{"formula": "Mo2O5", "sg": "C2/m", "xc": "r2SCAN+U", "largest atomic moment [μB]": 0.39, "magnetisation [T]": 0.00, "lead of parallel spins over the best other order [meV per magnetic atom]": -134}
{"formula": "rhombohedral TaScNiMgO₆", "sg": "R3, #146", "xc": "r2SCAN+U", "formation energy [eV per atom]": -3.0}
{"formula": "tetragonal Al₄GaCoZr", "sg": "P4/mmm, #123", "case": "(113) facet, nonmagnetic calculation", "xc": "r²SCAN", "work function [eV]": 4.3}
{"formula": "cubic Sc₂O₃", "case": "nonmagnetic calculation", "experiment": "Sc2O3 (cubic, Ia-3): formation enthalpy -1909 kJ/mol, or -3.957 eV/atom", "xc": "r2SCAN+U", "formation energy [eV per atom]": -3.9}
{"formula": "triclinic CrCuO₄", "sg": "P1̄, #2", "xc": "r2SCAN+U+rVV10", "computed band gap [eV]": 1.8}
{"formula": "monoclinic BTe", "sg": "C2/m, #12", "xc": "HSE06", "formation energy [eV per atom]": 0.1}
{"formula": "ilmenite-type TiZnO₃", "xc": "r2SCAN+U+rVV10", "shear modulus [GPa]": 65, "Young's modulus [GPa]": 177}
{"formula": "triclinic TiB₄O₂N₄", "sg": "P1̄, #2", "case": "(001) facet", "xc": "r²SCAN", "surface energy [J/m²]": 0.1}
{"formula": "CuInI2", "sg": "I-42d", "case": "(100) surface", "xc": "r2SCAN+rVV10", "remark": "perhaps lowered by a distortion", "surface energy [J/m²]": 0.2}
{"formula": "Lu2Cr3O12", "sg": "Pbcn", "xc": "HSE06", "computed band gap [eV]": 3.9}
{"formula": "rhombohedral Sn₇Mg₂As₂Te₈", "sg": "R3̄m, #166", "xc": "r²SCAN", "net magnetic moment [μB per atom]": 0.0}
{"formula": "rhombohedral Ga₄Ni₅Co₂Sb₄", "sg": "R3̄m, #166", "xc": "r2SCAN+rVV10", "bulk modulus [GPa]": 143}
{"formula": "orthorhombic UBaO₄", "sg": "Pbcm, #57", "experiment": "formation enthalpy -1988.2 kJ/mol (298 K)", "xc": "r2SCANh", "formation energy [eV per atom]": -3.5}
{"formula": "hexagonal TbCsS₂", "sg": "P6₃/mmc, #194", "xc": "r2SCAN+rVV10", "remark": "4f moments left out", "net magnetic moment [μB per atom]": 0.0}
{"formula": "orthorhombic Ga₅O₉B", "sg": "Cmc2₁, #36", "xc": "HSE06", "volume [Å³ per atom]": 12}
{"formula": "trigonal Sn₉CsSe₁₈", "sg": "P3̄m1, #164", "xc": "r2SCAN+rVV10", "net magnetic moment [μB per atom]": 0.0}
{"formula": "tetragonal Pd₁₆Li₂₁H₂₁", "sg": "I4/mmm, #139", "xc": "r²SCAN", "volume [Å³ per atom]": 10}
{"formula": "monoclinic GdLiSi₂N₄", "sg": "Pc, #7", "case": "(011) facet", "xc": "r²SCAN", "surface energy [J/m²]": 1.6}
{"formula": "rhombohedral Ba₄Te₃", "sg": "R3̄m, #166", "xc": "rev-vdW-DF2", "density [g/cm³]": 4.64, "energy above competing phases [meV/atom]": 67, "states at Fermi level [per eV per atom]": 0.54}
{"formula": "hexagonal MgK₆O₄", "sg": "P6₃mc, #186", "xc": "HSE06", "computed least direct gap [eV]": 3.15}
{"formula": "Sc24Mg8B32F3", "sg": "P3m1", "xc": "r²SCAN", "volume [Å³ per atom]": 13}
{"formula": "cubic Pt₃AgO₄", "sg": "Pm3̄n, #223", "xc": "r²SCAN", "bulk modulus [GPa]": 224}
{"formula": "AuAlS2", "sg": "R-3m", "xc": "r2SCAN+rVV10", "shear modulus [GPa]": 32, "Young's modulus [GPa]": 86}
{"formula": "rhombohedral DyBO₃", "sg": "R3̄c, #167", "xc": "r²SCAN", "formation energy [eV per atom]": -3.4}